Computed values

- bare Mo(110) slab, MoO2Cl2 adsorbed on a full inhibitor layer of pivalic acid (bound by tBuCOOH → C5H9O* + O* + ½ H2; 2.6 per nm²), less one molecule per cell,, A = 1.54 nm² per cell: r²SCAN+rVV10 minimum distance between molybdenum atoms of the molecule and surface molybdenum atoms 2.69 Å, shortest distance from the molecule's O to the surface's Mo 2.02 Å, Mo height of the precursor above the pristine layer's top heavy atom -1.7 Å, net Bader charge of the adsorbed molecule -1.66 e
- gas-phase reaction ReBr6 → ReBr5 + Br: PBE0-D3(BJ) (remark: spin-orbit coupling is treated only roughly) bond dissociation enthalpy (BDE) at 298 K 61.8 kJ/mol, entropy change of the reaction at 298 K and 1 bar 138 J/(mol K)
- substitutional sulfur on the tungsten sublattice of an unsupported 2H-WS2 monolayer at 2% tensile biaxial strain: hybrid DFT (HSE06) (remark: not checked against measurements) formation energy when neutral (from α-S and bcc W) 6.35 eV, formation energy of the neutral defect under W-rich conditions 7.70 eV, formation energy of the neutral defect under S-rich conditions 3.65 eV
- La1 Rh1 Sn1 (space group #189), DFT-r2SCAN optimised crystal structure: LAK ballistic conductance per unit area across the (0001) plane 0.409 ×10¹⁵ S/m², ballistic conductance per unit area across the (10-10) plane 0.348 ×10¹⁵ S/m², ballistic conductance per unit area across the (11-20) plane 0.350 ×10¹⁵ S/m², ballistic conductance per unit area across the (10-11) plane 0.382 ×10¹⁵ S/m²
- La1 Re2 Si2 (space group #74), r²SCAN geometry, a < b < c setting: HSE06 + Boltzmann transport with a constant mean free path (remark: the same calculation in r2SCAN missed its lab check; so anisotropic that a polycrystal's value can lie far from the mean) apparent charge-carrier density from the modulus of the mean Hall constant at 295 K 3.47 ×10²² cm⁻³, ratio of Hall mobility to mean free path (in nm) at 295 K 0.534 cm²/Vs
- amorphous InGaZnO_x (In/Ga/Zn molar ratio 3/2/1), O atom (bonded to 3 In and 1 Ga at 1.95 to 2.37 Å), quenched structure 1, no defects: LAK on r²SCAN geometries (remark: such values missed their lab check; a learned potential made the glass) ¹⁷O quadrupole coupling C_Q (eQV_zz/h) 1.99 MHz
- amorphous SiO2 with one OH group to six Si (modelled as Si36O75H6), reaction Si-O + HF → Si-F + H-O of one molecule with one Si-O bond, mean over 3 typical bonds: r²SCAN on r²SCAN+rVV10 geometries (remark: the same calculation in r2SCAN+rVV10 missed its lab check on reaction energies; the glass is a bond-switching model; at some sites the attacked bond doesn't fully break) reaction energy relative to the gas-phase molecule and the pristine glass (negative = exothermic) 0.13 eV
- amorphous WO3, OH coverage 4.1 nm⁻² (native WOx model), reaction BuPO3H2 → O2P(OH)Bu* + H* (by O-H scission; BuPO3H2 = butylphosphonic acid), A = 1.46 nm² per cell: rev-vdW-DF2//r²SCAN+rVV10 (remark: not checked against measurements; one patch of a glass that a learned potential made; the product is barely a minimum) ΔE, separated reactants → adsorbed products -1.07 eV
- interstitial Sn in amorphous AlN, most stable site in each amorphous cell, cell-averaged: DD-PBE0 on r²SCAN geometries (remark: not checked against measurements; a learned potential made the glass; a charge between them is left out, as it didn't stay on the guest) (4+/2+) thermodynamic transition level above the valence band edge 1.20 eV
- short-circuited W(110)/Pca2_1-Hf0.5Zr0.5O2(001)/W(110) heterostructure, 8 cation planes thick, ordered alloy, bcc W strained to fit the film, abrupt single-domain model, polarization counted from cubic fluorite, with 1/6 O added for each outermost cation at its top interface, at the top electrode: RPBE on r²SCAN+rVV10 geometries (remark: the same calculation in r2SCAN+rVV10 missed its lab check; includes any change in the interface's bonding) n-type SBH difference between polarization states (away from minus toward the electrode) -0.25 eV
- amorphous Ga2O3, O atom (neighbours Ga at 1.86 Å (which has 4 O), Ga at 1.95 Å (5 O), Ga at 2.15 Å (5 O); 2.62 Å from the defect) at an O vacancy holding one H (charge 0; as H on metal; the missing O was bonded to 3 Ga; nearest metals Ga at 1.2 Å, Ga at 1.8 Å, Ga at 2.5 Å, Ga at 3.1 Å and Ga at 3.2 Å): HSE06 on r²SCAN geometries (remark: a learned potential made the glass; this form is never the stable one in HSE06) local s spin magnetization inside the PAW sphere 0.006 electrons, p-orbital spin population in the atom's PAW sphere 0.071 electrons
- the Σ19 (532)[-111] symmetric tilt grain boundary in CsCl-type IrAl: RPBE (remark: not checked against measurements; may depend on the cell's size) GB energy 1.046 J m-2